First-principles data

amorphous In-Ga oxide (In:Ga = 1:5), O atom (neighbours Ga at 1.90 Å (which has 4 O), Ga at 2.00 Å (3 O), Ga at 2.02 Å (3 O), In at 2.31 Å (6 O); 2.87 Å from the defect) at an O vacancy holding one H (charge -1; as H on metal; the missing O was bonded to 3 Ga; nearest metals Ga at 2.0 Å, Ga at 2.2 Å, Ga at 2.2 Å, Ga at 3.4 Å and In at 3.5 Å) / LAK ΔSCF on r2SCAN geometries (remark: not checked against measurements; a learned potential made the glass; it may ionize in a larger cell; metals trap two of the electrons, and in HSE06 such forms are almost never as stable as charge +1; without the cell's charged background, about 0.2 eV higher per unit of positive charge) / core-level O 1s binding-energy shift (relative to its element's mean in the defect-free film) 0.15 eV
monoclinic HfO2(001) film with TaN(001) top and bottom electrodes, O atom (bonded to 4 Hf at 2.12 to 2.21 Å; 2.6 Å from the defect's centre; 4.6 Å into the monoclinic HfO2(001) from the electrode's outer plane) at an O vacancy (2.0 Å into the monoclinic HfO2(001) from the electrode's outer plane) in a stack / PBEsol ΔSCF on r2SCAN geometries (remark: atoms' shifts narrowly missed their lab check; one small model of the interface; the stack has a lower, rebuilt form; atoms move off their sites) / core-level O 1s binding-energy shift (relative to the same atom without the defect) -0.04 eV / initial-state part of the O 1s shift (relative to the same atom without the defect) -0.05 eV / final-state (screening) part of the O 1s shift (relative to the same atom without the defect) 0.01 eV
amorphous In2O3 capped with amorphous HfO2, O atom (bonded to 1 H at 0.98 Å and 2 In at 2.15 to 2.18 Å; bonded to the added H; 5.6 Å into the amorphous In2O3 from the interface) at Al on In's site with added H (charge +3; 4.1 Å into the amorphous In2O3 from the interface) in a stack / HSE06 ΔSCF (remark: atoms' shifts narrowly missed their lab check; one small model of the interface; includes a wider rearrangement of the stack) / core-level O 1s binding-energy shift (relative to the same atom without the defect) 2.66 eV
amorphous InGaZnO4 capped with amorphous SiO2, O atom (bonded to 1 O at 1.44 Å and 2 Ga at 1.93 to 2.11 Å; 4.2 Å from the defect's centre; 5.7 Å into the amorphous InGaZnO4 from the other interface) at interstitial O (charge 0; 6.2 Å into the amorphous InGaZnO4 from the interface) in a stack / HSE06 ΔSCF (remark: atoms' shifts narrowly missed their lab check; one small model of the interface; includes a wider rearrangement of the stack; atoms move off their sites) / core-level O 1s binding-energy shift (relative to the same atom without the defect) 2.57 eV
monoclinic HfO2 with a fluorinated (001) face carrying bridging fluorine at an areal density of 7.6 nm⁻², O atom (bonded to C, and to Hf of the surface; accepting an H bond from O) of intact adsorbed hexafluoroacetylacetone (enol), adsorbed at a surface density of 0.95 × 10¹⁴ per cm² / PBEsol ΔSCF on r2SCAN+rVV10 geometries (remark: not checked against measurements; one of several forms of this termination; the surface is metastable, as it has a lower form; at best metastable, as a reacted form is lower) / core-level O 1s binding-energy shift (relative to O bonded to C in gaseous Hhfac) -1.59 eV
amorphous SiO2 capped with amorphous ZrO2, O atom (bonded to 1 Si at 1.63 Å and 2 Zr at 2.20 to 2.26 Å; 4.5 Å from the defect's centre; 0.9 Å into the amorphous ZrO2 from the interface) at an O vacancy (charge 0; 3.1 Å into the amorphous SiO2 from the interface) in a stack / PBEsol ΔSCF on HSE06 geometries (remark: atoms' shifts narrowly missed their lab check; one small model of the interface) / core-level O 1s binding-energy shift (relative to the mean line inside the amorphous ZrO2 without the defect) 0.76 eV / initial-state part of the O 1s shift (relative to the mean line inside the amorphous ZrO2 without the defect) 0.14 eV / final-state (screening) part of the O 1s shift (relative to the mean line inside the amorphous ZrO2 without the defect) 0.62 eV
amorphous oxide of Ga and Zn in the atomic ratio 1:5, O atom (neighbours Zn at 1.96 Å (which has 4 O), Zn at 1.97 Å (3 O), Zn at 2.05 Å (4 O), Zn at 2.09 Å (4 O); 2.95 Å from the defect) at an O vacancy (charge 0; the missing O was bonded to 2 Ga and 1 Zn; nearest metals Ga at 1.6 Å, Ga at 1.8 Å, Zn at 2.5 Å, Zn at 3.0 Å and Zn at 3.4 Å) / r2SCAN ΔSCF (remark: not checked against measurements; a learned potential made the glass) / core-level O 1s binding-energy shift (relative to its element's mean in the defect-free film) 0.16 eV
amorphous InGaZnO_x (In/Ga/Zn molar ratio 2/1/3), O atom (of a hydroxyl; neighbours Zn at 1.94 Å (which has 5 O), Zn at 1.97 Å (5 O); H at 0.966 Å; 0.97 Å from the defect) at interstitial H (charge -1; as a hydroxyl; nearest metals Zn at 2.3 Å, Zn at 2.4 Å, Ga at 2.7 Å, Zn at 2.9 Å and Ga at 3.0 Å) / HSE06 ΔSCF on r2SCAN geometries (remark: a learned potential made the glass; it may ionize in a larger cell; metals trap two of the electrons, and in HSE06 such forms are almost never as stable as charge +1; without the cell's charged background, about 0.2 eV higher per unit of positive charge) / core-level O 1s binding-energy shift (relative to its element's mean in the defect-free film) 0.56 eV
amorphous Ga2O3, O atom (of a hydroxyl; neighbours Ga at 1.89 Å (which has 4 O), Ga at 1.92 Å (4 O); H at 0.973 Å; 0.97 Å from the defect) at interstitial H (charge +1; as a hydroxyl; nearest metals Ga at 2.4 Å, Ga at 2.5 Å, Ga at 2.7 Å, Ga at 3.0 Å and Ga at 3.5 Å) / r2SCAN ΔSCF (remark: a learned potential made the glass; includes a lasting rearrangement of the glass; without the cell's charged background, about 0.2 eV higher per unit of positive charge) / core-level O 1s binding-energy shift (relative to its element's mean in the defect-free film) 1.64 eV
amorphous oxide of In and Zn in the atomic ratio 1:2, O atom (of a hydroxyl; neighbours Zn at 1.97 Å (which has 4 O), Zn at 2.19 Å (5 O); H at 0.976 Å; 0.98 Å from the defect) at interstitial H (charge -1; as a hydroxyl; nearest metals Zn at 2.4 Å, Zn at 2.5 Å, Zn at 2.5 Å, Zn at 2.5 Å and In at 3.1 Å) / LAK ΔSCF on r2SCAN geometries (remark: a learned potential made the glass; it may ionize in a larger cell; metals trap two of the electrons, and in HSE06 such forms are almost never as stable as charge +1; includes a lasting rearrangement of the glass; without the cell's charged background, about 0.2 eV higher per unit of positive charge) / core-level O 1s binding-energy shift (relative to its element's mean in the defect-free film) 0.68 eV
hydroxylated monoclinic ZrO2(-111), with 4.5 bridging OH per nm², O atom (bonded to C, and to Zr of the surface) of intact adsorbed tricarbonyl(1,3-cyclohexadiene)ruthenium, coverage 0.75 per nm² / PBEsol ΔSCF on r2SCAN+rVV10 geometries (remark: not checked against measurements) / core-level O 1s binding-energy shift (relative to O bonded to C in gaseous Ru(chd)(CO)3) -0.55 eV
amorphous InGaZnO_x (In/Ga/Zn molar ratio 1/1/2), O atom (of a hydroxyl; neighbours Zn at 2.09 Å (which has 4 O), In at 2.16 Å (6 O), In at 2.32 Å (5 O); H at 0.995 Å; 1.0 Å from the defect) at interstitial H (charge +1; as a hydroxyl; nearest metals Zn at 2.5 Å, Zn at 2.5 Å, In at 2.7 Å, In at 2.7 Å and In at 2.7 Å) / HSE06 ΔSCF on r2SCAN geometries (remark: a learned potential made the glass; includes a lasting rearrangement of the glass; without the cell's charged background, about 0.2 eV higher per unit of positive charge) / core-level O 1s binding-energy shift (relative to its element's mean in the defect-free film) 1.15 eV